First-principles data

Crystal & System & Theory & Remark & Result \\
\hline
(CH3)2NNH2* → N(CH3)2* + NH2* on PF3-precovered Rh(111) (3.0 PF3/nm²) & lateral cell area: 1.01 nm² & r2SCAN+rVV10//rev-vdW-DF2 & the same calculation in rev-vdW-DF2 missed its lab check on clean surfaces' barriers; the layer rearranges into a higher form than its reference, and a lower one may exist; the slab's lower magnetic state isn't used & activation barrier relative to the adsorbed reactant 0.80 eV; transition-state destabilisation relative to the clean surface, both energies referenced to the gas (positive = less stable) 0.00 eV \\
reaction Ir(C2H4)2(acac)* → Ir(C2H4)2* + acac* on Ir(111) precovered with 15.5 Zn per nm² & 1.61 nm² cell, acac: acetylacetonate & RPBE//rev-vdW-DF2 & the barrier may be far too high, as the path may not begin at the reactant's lowest pose; the saddle is mainly another motion than the bond's breaking; the reactant is unbound in this method, so this means little & activation barrier relative to the adsorbed reactant 1.79 eV \\